Calculated properties

| crystal | symmetry | functional | calculated electronic band gap [eV] | experiment |
|---|---|---|---|---|
| EuCuTeF | P4/nmm | hybrid DFT (HSE06) | 2.24 | - |
| Lu2TeS2 | Immm | HSE06+D3 | 2.33 | - |
| Bi3TiNbO9 | P21 | hybrid DFT (HSE06) | 3.85 | Bi3TiNbO9 (Cmc21): band gap = 3.1 eV |
| Ca$_{3}$Zr$_{2}$O$_{7}$ | Cmcm | DFT (r2SCAN) | 4.06 | - |